{"formula": "orthorhombic zirconium molybdate", "case": "+0.8% biaxial strain in the (001) plane", "xc": "r2SCAN", "remark": "without LO-TO splitting", "top optical phonon [cm⁻¹]": 1014}
{"formula": "Al6ZnCuLa2", "sg": "P4mm", "xc": "PBEsol", "remark": "without LO-TO splitting", "top optical phonon [cm⁻¹]": 347}
{"formula": "LaFeGe", "sg": "I41md", "xc": "PET-OMat-S (machine-learned potential)", "remark": "not the ground state; without LO-TO splitting", "top optical phonon [cm⁻¹]": 235}
{"formula": "PbBrI", "sg": "R-3m", "case": "+1% biaxial strain in the (0001) plane", "xc": "LDA", "remark": "without LO-TO splitting", "top optical phonon [cm⁻¹]": 138}